Calculated properties

BaCaLa2Ni intermetallic (P4/mmm)
functional: r²SCAN
energy of formation: 0.0 eV/atom